Computed values

Ba2Ir3O8 (C2/m); MACE-MPA-0 (machine-learned potential); enthalpy of formation -1.6 eV atom⁻¹
CsTiO6I (P312); r2SCAN+D3(BJ); enthalpy of formation -1.7 eV atom⁻¹
K3InF4 (R3m); r²SCAN; enthalpy of formation -2.7 eV atom⁻¹
Sc6AlGaO2 (Fmmm); BEEF-vdW; enthalpy of formation -1.4 eV atom⁻¹
CoCu4NiAl6 (P2/m); r²SCAN; enthalpy of formation -0.4 eV atom⁻¹
CaTl2I4 (C2/m); SevenNet-l3i5 (machine-learned potential); enthalpy of formation -1.2 eV atom⁻¹
Sc2HfIn (P4/mmm); PBEsol; enthalpy of formation -0.3 eV atom⁻¹
Ru2Rh2Co5Pt (C2/m); PBEsol; enthalpy of formation 0.1 eV atom⁻¹
Pd8Sn (I4/mmm); SevenNet-l3i5 (machine-learned potential); enthalpy of formation -0.2 eV atom⁻¹
VMoSi2Ge2 (Aem2); BEEF-vdW; enthalpy of formation -0.2 eV atom⁻¹
CaPdAgZn (R3m); PET-OMAD-S (machine-learned potential); enthalpy of formation -0.4 eV atom⁻¹
Sn2ZnO3 (Pmn21), isolated sheet, 1-layer; r²SCAN (remark: doubtful: it includes the strain energy of another functional's geometry); enthalpy of formation -1.3 eV atom⁻¹
CsI4 (P21/c); r²SCAN; enthalpy of formation -1.0 eV atom⁻¹
PtPd3Cu3 (R-3); PBEsol; enthalpy of formation -0.1 eV atom⁻¹
ZrTi5Sn2 (Pmm2); PBEsol; enthalpy of formation -0.3 eV atom⁻¹
β-magnesium molybdate; BLYP (remark: doubtful: it includes the strain energy of another functional's geometry); enthalpy of formation -2.5 eV atom⁻¹; vs experiment: formation enthalpy = -1400.4 kJ/mol, or -2.419 eV/atom (monoclinic, 298 K)
CaSnO3 (R-3); LDA (remark: doubtful: it includes the strain energy of another functional's geometry); enthalpy of formation -2.6 eV atom⁻¹
CaBiSbO6 (P312); r²SCAN; enthalpy of formation -1.8 eV atom⁻¹
BaSr3N2FBr (P2/m); PBEsol; enthalpy of formation -1.7 eV atom⁻¹
V11Ru (Immm); r2SCAN+SOC (remark: doubtful: it includes the strain energy of another functional's geometry); enthalpy of formation -0.1 eV atom⁻¹
V4C2PS (P-6m2); PBEsol; enthalpy of formation -0.8 eV atom⁻¹
Mg2Zn3STe4 (R3m); PBEsol; enthalpy of formation -0.7 eV atom⁻¹
Ge2TiSiO8 (Pmmm); SCAN+rVV10 (remark: doubtful: it includes the strain energy of another functional's geometry); enthalpy of formation -2.5 eV atom⁻¹
Ta3Mo3C5N (P2); PET-OMAD-S (machine-learned potential); enthalpy of formation -0.4 eV atom⁻¹